r2SCAN predicts that BaZnAlGe2 (I-4m2) has an ε_2 at 0.5 eV excluding the intraband (Drude) term of 40, an ε_2 at 0.75 eV excluding the intraband (Drude) term of 16, an ε_2 at 1 eV excluding the intraband (Drude) term of 9.7, an ε_2 at 1.25 eV excluding the intraband (Drude) term of 11, an ε_2 at 1.5 eV excluding the intraband (Drude) term of 10 and an ε_2 at 2 eV excluding the intraband (Drude) term of 11.